Relaxed structures from a DFT study of interstitial O near the interface of SiO2 on the polar faces of GaN

They can include metastable forms and reference structures, such as a clean host or a free molecule. Learned potentials proposed many of the starting structures, and made any amorphous part.

A periodic cell (Ga158H12N150O147Si66, charge +2, net moment 2 μB), relaxed in HSE06:
533
Lattice="11.0371 11.4701 0 -11.9201 11.4701 0 0.483 -0.349 25.1699" pbc="T T T"
N 2.306 8.866 0.443
N -3.021 7.223 0.519
N -9.176 8.867 0.455
N -3.46 18.692 0.522
N -6.885 11.131 0.612
N 4.594 11.132 0.612
N -2.098 4.204 0.71
N 3.226 5.751 0.722
N 0.12 6.498 0.722
N -6.067 8.03 0.696
N 5.413 8.03 0.696
N -2.539 15.671 0.709
N 2.782 17.222 0.723
N -0.323 17.968 0.73
N -0.768 9.581 0.827
N -5.671 16.37 0.753
N 5.805 16.37 0.751
N -1.21 21.053 0.846
N -1.166 1.207 0.922
N 1.012 3.489 0.857
N -3.758 10.368 0.854
N 7.721 10.37 0.865
N -10.028 11.949 0.864
N 1.448 11.946 0.853
N -1.608 12.677 0.91
N -4.724 13.414 0.906
N 6.753 13.416 0.907
N 0.568 14.957 0.854
N -7.809 14.21 0.975
N 3.667 14.211 0.97
Ga -1.224 7.754 1.249
Ga -7.403 9.367 1.218
Ga 4.073 9.367 1.215
Ga -3.468 5.452 1.262
Ga 1.882 7.081 1.258
Ga -4.28 8.565 1.325
Ga 7.198 8.563 1.325
Ga -10.449 10.108 1.324
Ga 1.029 10.105 1.311
Ga 3.276 12.372 1.345
Ga -3.906 16.919 1.264
Ga 1.44 18.549 1.265
Ga -1.665 19.223 1.258
Ga -2.505 2.454 1.433
Ga 2.765 4.015 1.435
Ga -0.356 4.759 1.36
Ga 5 6.221 1.37
Ga -5.161 11.601 1.382
Ga 6.314 11.604 1.383
Ga -8.197 12.372 1.351
Ga -2.943 13.919 1.434
Ga 2.321 15.485 1.435
Ga -0.798 16.226 1.362
Ga 4.555 17.692 1.371
Ga 0.565 1.726 1.497
Ga -2.023 10.907 1.488
Ga 9.454 10.909 1.501
Ga 0.121 13.191 1.493
Ga -6.039 14.675 1.526
Ga 5.434 14.677 1.524
N 1.9 7.066 3.246
N -1.229 7.795 3.241
N -7.388 9.336 3.224
N 4.092 9.336 3.222
N -0.332 4.744 3.323
N -3.423 5.517 3.256
N -6.497 6.276 3.316
N 4.989 6.276 3.316
N -4.292 8.554 3.281
N 7.189 8.554 3.283
N -10.458 10.09 3.296
N 1.022 10.087 3.276
N -5.17 11.609 3.346
N -8.24 12.379 3.337
N 3.234 12.381 3.331
N -0.775 16.211 3.324
N -3.861 16.984 3.259
N 1.456 18.535 3.252
N -1.669 19.265 3.257
N 0.585 1.702 3.422
N -2.531 2.462 3.391
N 2.768 3.998 3.373
N -2.062 10.863 3.414
N 9.415 10.868 3.435
N 6.306 11.613 3.35
N 0.14 13.166 3.417
N -2.969 13.927 3.39
N -6.05 14.682 3.442
N 5.423 14.683 3.441
N 2.322 15.469 3.371
Ga 3.217 5.794 3.935
Ga 0.121 6.546 3.888
Ga -2.973 7.281 3.925
Ga -6.066 8.068 3.916
Ga 5.412 8.069 3.914
Ga -9.127 8.829 3.921
Ga 2.347 8.835 3.918
Ga -0.737 9.559 3.933
Ga 4.537 11.099 3.948
Ga 1.467 11.864 3.949
Ga 2.772 17.26 3.944
Ga -0.318 18.006 3.893
Ga -3.418 18.746 3.925
Ga -1.18 21.029 3.942
Ga -1.19 1.204 4.005
Ga 1.001 3.498 3.99
Ga -2.107 4.266 3.951
Ga -5.166 5.02 3.971
Ga -3.843 10.333 3.959
Ga 7.625 10.333 3.954
Ga -6.933 11.096 3.952
Ga -10.006 11.872 3.952
Ga -1.633 12.657 4.01
Ga -4.729 13.387 4
Ga 6.746 13.395 3.999
Ga -7.833 14.169 3.991
Ga 3.638 14.17 3.991
Ga 0.557 14.961 3.989
Ga -2.546 15.728 3.958
Ga -5.603 16.486 3.974
N 1.001 3.485 5.932
N -2.11 4.27 5.908
N -5.176 5.023 5.923
N 3.236 5.786 5.886
N 0.131 6.545 5.866
N -2.973 7.295 5.893
N -6.054 8.066 5.896
N 5.431 8.069 5.899
N -9.124 8.837 5.892
N 2.355 8.844 5.886
N -0.729 9.572 5.89
N -3.843 10.338 5.918
N 7.618 10.34 5.925
N -6.933 11.103 5.924
N 4.538 11.108 5.922
N -10.022 11.877 5.918
N 1.451 11.863 5.907
N -4.745 13.399 5.941
N 6.732 13.409 5.944
N -7.836 14.18 5.947
N 3.634 14.182 5.947
N 0.556 14.945 5.925
N -2.549 15.732 5.916
N -5.611 16.49 5.929
N 2.782 17.253 5.897
N -0.31 18.002 5.875
N -3.42 18.76 5.899
N -1.182 21.048 5.92
N -1.189 1.203 5.963
N -1.636 12.647 5.96
Ga 0.599 1.697 6.55
Ga -2.543 2.486 6.521
Ga 2.765 4.018 6.527
Ga -0.333 4.762 6.504
Ga 1.909 7.056 6.487
Ga -1.208 7.809 6.517
Ga -10.443 10.1 6.524
Ga -2.063 10.832 6.525
Ga 9.392 10.871 6.478
Ga 6.297 11.628 6.538
Ga -8.258 12.383 6.537
Ga 3.2 12.384 6.534
Ga 0.15 13.151 6.542
Ga -2.98 13.933 6.521
Ga -6.054 14.701 6.541
Ga 5.411 14.711 6.538
Ga 2.307 15.482 6.542
Ga -0.77 16.21 6.521
Ga 1.462 18.521 6.509
Ga -1.651 19.252 6.498
Ga -3.429 5.534 6.576
Ga -6.498 6.288 6.559
Ga 4.989 6.289 6.557
Ga -4.289 8.563 6.552
Ga 7.191 8.556 6.553
Ga -7.362 9.325 6.565
Ga 4.11 9.326 6.557
Ga 1.016 10.093 6.554
Ga -5.16 11.612 6.553
Ga -3.864 16.991 6.587
N 1.937 7.06 8.42
N 0.613 1.689 8.543
N 2.746 4.035 8.471
N -0.342 4.747 8.452
N -3.449 5.529 8.547
N 5.006 6.295 8.53
N -1.215 7.813 8.475
N -4.281 8.569 8.521
N 4.138 9.327 8.545
N -10.46 10.107 8.525
N 1.022 10.096 8.536
N -2.043 10.817 8.478
N 9.383 10.887 8.453
N -5.153 11.62 8.516
N 6.306 11.64 8.52
N -8.269 12.385 8.501
N 3.192 12.392 8.491
N 0.164 13.138 8.501
N -2.997 13.931 8.453
N 8.475 13.956 8.461
N -6.065 14.712 8.496
N 5.4 14.719 8.494
N 2.277 15.497 8.489
N -0.776 16.19 8.472
N 4.539 17.754 8.529
N 1.474 18.533 8.452
N -1.656 19.265 8.47
N 7.219 8.571 8.56
N -7.356 9.328 8.554
N -3.877 17 8.566
Ga -1.216 21.061 8.928
Ga -1.217 1.23 8.998
Ga 0.163 6.551 8.982
Ga -1.65 12.646 8.991
Ga -7.857 14.215 9.046
Ga 3.606 14.215 9.042
Ga -0.287 17.987 9.017
Ga 1 3.526 9.112
Ga -2.105 4.256 9.112
Ga 2.337 8.807 9.128
Ga -3.801 10.35 9.147
Ga 7.636 10.373 9.052
Ga -6.921 11.146 9.112
Ga 4.523 11.151 9.093
Ga -4.749 13.425 9.117
Ga 6.717 13.453 9.109
Ga -2.544 15.689 9.108
Ga 1.892 20.281 9.14
Ga 3.229 5.798 9.154
Ga -2.963 7.304 9.179
Ga -6.009 8.031 9.183
Ga 5.466 8.042 9.193
Ga -0.729 9.556 9.183
Ga -9.991 11.866 9.183
Ga 1.459 11.868 9.202
Ga 0.543 14.919 9.154
Ga -5.65 16.466 9.223
Ga 5.822 16.476 9.224
Ga 2.771 17.254 9.175
Ga -3.383 18.759 9.217
N 0.234 6.558 10.85
N -1.231 1.305 10.914
N -1.683 12.649 10.867
N -7.919 14.246 10.933
N 3.551 14.244 10.931
N -0.219 17.911 10.889
N -1.483 21.219 10.922
N 0.939 3.52 11.129
N -2.114 4.254 11.059
N 3.252 5.796 11.079
N -9.072 8.822 11.105
N 2.392 8.809 11.08
N -3.733 10.376 11.097
O 7.665 10.444 11.069
N -6.935 11.164 11.103
N 4.506 11.177 11.072
N -4.788 13.431 11.072
N 6.69 13.459 11.069
N -2.56 15.66 11.052
N 2.783 17.249 11.107
N -2.957 7.292 11.159
N -5.969 8.045 11.207
N 5.512 8.087 11.233
N -0.682 9.497 11.225
N 0.49 14.84 11.181
N -5.704 16.435 11.244
N 5.779 16.446 11.244
N -3.381 18.739 11.223
N -9.973 11.887 11.309
N 1.49 11.86 11.263
Ga -7.291 9.342 11.44
Ga 0.536 1.701 11.465
Ga 4.132 9.365 11.468
Ga -0.366 4.895 11.582
Ga -1.935 10.907 11.648
Ga -2.988 13.862 11.649
Ga -0.784 16.188 11.575
Ga -1.124 7.621 11.657
Ga 9.341 11.15 11.724
Ga -5.104 11.634 11.694
Ga 6.219 11.75 11.731
Ga 3.267 12.539 11.702
Ga -8.121 12.553 11.749
Ga -0.005 13.006 11.697
Ga 8.461 13.987 11.699
Ga -6.185 14.596 11.713
Ga 5.263 14.63 11.713
Ga 2.752 4.039 11.763
Ga -3.46 5.496 11.759
Ga 1.906 7.016 11.771
Ga 2.279 15.471 11.778
Ga -3.91 16.866 11.765
Ga 1.453 18.471 11.785
N -0.864 20.593 11.834
Ga -4.192 8.632 11.869
Ga 1.094 10.027 11.912
Ga -1.578 18.742 11.901
Ga 4.916 6.275 11.959
Ga 7.256 8.534 11.951
Ga 4.475 17.75 11.962
Ga -10.119 10.096 12.098
O -0.851 6.064 13.042
O -0.899 11.822 13.144
O -1.233 17.316 13.127
O -7.022 13.519 13.2
O 4.469 13.499 13.178
H 2.728 3.929 13.289
H 1.7 6.9 13.281
O 10.198 11.435 13.294
H 2.287 15.393 13.307
H 1.186 18.514 13.293
O 6.14 11.123 13.365
O -5.246 11.313 13.433
O 8.392 13.319 13.382
O -2.906 13.474 13.416
O -3.279 5.281 13.538
O 1.424 9.684 13.649
O -3.719 16.751 13.55
O -4.07 8.941 13.658
O 7.572 8.997 13.659
O 4.818 6.411 13.776
O -9.901 9.86 13.822
O 4.351 17.858 13.783
Si -1.864 5.566 14.231
Si -2.034 12.393 14.228
Si 9.243 12.306 14.314
Si -2.325 16.939 14.306
Si 7.008 10.314 14.45
Si -4.359 10.365 14.379
O -2.913 11.101 14.664
Si -6.936 13.878 14.818
Si 4.517 13.85 14.801
O -1.314 4.21 14.895
O 3.154 8.052 14.929
O -5.826 15.077 14.89
O 5.615 15.057 14.89
Si 2.321 9.439 14.951
O 3.434 10.631 14.982
O 8.249 11.219 14.986
O 2.713 19.493 14.992
Si 3.941 6.654 15.12
Si -9.001 9.479 15.089
O -7.813 10.575 15.06
O -1.835 15.628 15.054
Si 3.507 18.094 15.143
O 2.844 5.449 15.28
O -1.856 6.786 15.287
O 3.062 14.328 15.317
O -8.393 14.36 15.315
O 2.401 16.896 15.296
O -2.274 18.231 15.277
O -0.889 1.652 15.366
O -1.288 13.092 15.474
O 0.997 3.461 15.64
O 5.952 10.089 15.657
O -5.263 10.274 15.726
O 4.987 12.586 15.678
O 0.538 14.955 15.702
O -6.454 12.665 15.751
Si -0.572 3.164 15.879
Si 2.502 3.996 15.909
Si 2.062 15.45 15.934
O -4.09 5.775 16.038
Si 4.654 11.021 15.976
Si -6.633 11.078 16.041
Si -1.01 14.605 15.991
O -4.495 17.236 16.045
Si -5.116 15.722 16.203
Si 6.346 15.725 16.181
O 1.455 9.481 16.293
O 1.153 21.039 16.414
O -6.665 6.704 16.547
O 4.811 6.737 16.522
Si -2.955 6.89 16.458
Si -3.363 18.354 16.463
O -3.304 8.46 16.688
O 8.223 8.46 16.667
O 7.476 14.699 16.692
O -4.011 14.693 16.762
O -1.025 9.839 16.904
O -1.409 21.303 16.861
O 5.204 15.845 17.324
O -6.285 15.872 17.311
O -1.115 3.283 17.413
O 2.618 4.106 17.489
Si -2.498 9.595 17.538
Si 0.454 9.552 17.531
Si 9.037 9.601 17.508
O -7.117 10.8 17.549
O 4.205 10.793 17.501
O -1.552 14.729 17.523
O 2.21 15.561 17.511
Si 0.048 21.049 17.564
O 8.079 10.886 17.701
O -3.41 10.916 17.751
Si 5.286 5.897 17.853
O -2.342 6.41 17.871
Si 4.855 17.337 17.877
O -2.772 17.883 17.887
Si -2.632 3.136 18.026
Si -3.085 14.609 18.101
O 0.5 8.145 18.347
O 0.083 19.623 18.345
O 0.907 10.771 18.514
O -10.62 10.799 18.573
O -4.846 6.354 18.7
O 6.626 6.384 18.676
O 8.162 13.22 18.798
Si 2.752 4.839 18.904
O 4.071 5.788 18.901
O -3.319 13.236 18.892
Si 2.313 16.305 18.925
O 3.644 17.237 18.932
O -2.14 9.128 19.049
O 9.417 9.179 19.028
Si 4.433 11.268 19.035
Si 7.565 11.734 18.996
O -3.078 4.293 19.076
Si -3.309 5.9 19.071
Si -7.011 11.276 19.092
Si -3.902 11.744 19.074
O 5.976 11.717 19.141
O -3.543 15.789 19.12
Si -3.767 17.395 19.077
O 1.467 5.774 19.191
O 1.033 17.253 19.197
O -5.485 11.753 19.277
O -7.936 12.589 19.311
O 3.551 12.602 19.298
Si 1 7.262 19.613
Si 0.559 18.74 19.62
O 2.907 3.623 19.93
O -7.449 10.017 20.037
O 4.036 10.016 20.009
Si 0.755 11.292 20.049
O 2.438 15.09 19.955
Si -10.741 11.32 20.107
O 2.287 8.002 20.246
O 1.646 1.382 20.329
O 8.142 11.039 20.346
O 1.201 12.829 20.285
Si -8.795 13.548 20.304
Si 2.674 13.538 20.296
O 1.835 19.481 20.272
Si -2.037 10.045 20.387
Si 9.437 10.083 20.382
O -3.313 11.025 20.404
O -2.841 6.548 20.464
O -0.777 11.045 20.469
O 10.684 11.093 20.545
O -3.311 18.063 20.463
O -0.219 7.073 20.683
O -0.679 18.564 20.672
Si 2.877 9.34 20.936
Si -8.61 9.349 20.961
O 1.683 10.42 21.032
O -9.804 10.43 21.066
Si -1.687 7.308 21.311
Si -2.144 18.808 21.306
O -1.964 8.893 21.497
O -2.438 20.39 21.485
O -7.96 13.673 21.679
O 3.503 13.653 21.674
O -6.569 11.527 22.349
O 4.919 11.524 22.343
O -8.233 8.926 22.489
O 3.249 8.919 22.466
O -1.818 6.73 22.843
Si -7.089 12.961 22.817
Si 4.389 12.955 22.809
O -2.264 18.219 22.835
O -5.74 8.967 23.418
O 5.735 8.969 23.42
O 4.937 4.503 23.503
O 1.134 7.65 23.527
O 4.49 15.972 23.503
O 0.683 19.128 23.54
O -1.697 2.236 23.638
O -0.405 4.588 23.557
O 2.34 5.05 23.571
O -5.884 13.728 23.59
O -2.134 13.713 23.628
O 5.592 13.728 23.578
O -0.852 16.071 23.557
O 1.895 16.527 23.571
O -3.11 4.419 23.65
O -4.501 6.572 23.667
O 6.977 6.573 23.668
O 0.683 12.658 23.745
O -3.55 15.898 23.652
O 1.123 1.192 23.759
O 4.278 6.928 23.819
O -3.153 8.642 23.838
Si 2.302 8.702 23.782
Ga -5.872 10.707 23.78
O -1.569 10.66 23.841
Ga 5.609 10.709 23.78
O -4.13 11.23 23.828
O 7.353 11.23 23.834
O 3.837 18.399 23.822
Si 1.853 20.177 23.799
Ga 0.774 5.9 23.926
Si -2.948 7.057 23.949
O 8.321 8.642 23.851
O -9.824 10.207 23.896
O 1.664 10.204 23.877
O 9.915 10.654 23.858
Ga 0.33 17.375 23.933
O -8.22 12.515 23.963
O 3.264 12.506 23.96
Ga -5.31 15.489 23.965
Ga 6.165 15.487 23.962
Si -3.39 18.526 23.95
Ga -0.622 0.898 24.109
Si -1.682 3.776 24.054
Si 3.787 5.397 24.093
Si -5.737 7.569 24.095
Si 5.741 7.57 24.095
Ga -1.063 12.371 24.1
Si -2.122 15.25 24.053
Si 3.343 16.869 24.094
Si -3.032 10.174 24.254
Si 8.448 10.173 24.265
Si -9.602 11.756 24.273
Si 1.878 11.752 24.262
H 1.504 3.086 25.005
H -0.341 9.354 24.982
H 1.061 14.555 25.003
H -0.784 20.829 25.001
H -4.271 13.032 25.051
H 7.207 13.033 25.052
H -7.241 13.88 25.131
H 4.232 13.882 25.126
